Simulation summary

Q: What does r²SCAN+rVV10 give for a (011)-oriented orthorhombic Ti-Ta-Nb compound Ti2TaNb surface (Immm)?
A: The surface energy γ is 2.40 J m-2.

Task: estimate the DFT (PBEsol) result for orthorhombic Er-Ru-Pb compound Er2Ru2Pb (Cmmm).
Answer: mean atomic volume 21.9 Å³/atom

Task: estimate the DFT (r2SCAN) result for antiperovskite Mg3AsN.
Answer: magnetic moment 0.00 μB per atom

Q: What does r²SCAN+D4 give for ZrNF (Pmmn)?
A: The E_f is -2.80 eV atom⁻¹.

Task: estimate the DFT (PBEsol) result for orthorhombic BaNiAs (barium nickel arsenide) (Pnma).
Answer: magnetic moment 0.00 μB per atom

As measured, PbF2 (Fm-3m) has a bulk modulus of 63 GPa (cubic, 296 K, adiabatic).
Q: What does DFT (r2SCAN) give for β-PbF2?
A: The K0 is 77 GPa.

Q: What does r²SCAN+rVV10 give for orthorhombic K2BaTe2 (potassium barium telluride) (Pnma)?
A: The ρ_calc is 3.67 g/cm3, the energy relative to competing phases is 77 meV/atom and the cohesive energy per atom is 3.31 eV atom⁻¹.

Q: What does DFT (r2SCAN) give for MgO: MgO with 1 C and 2 H added, and 1 Mg removed, in charge state +2, structure 1e2c2c?
A: The energy relative to the starting structure is -6.57 eV.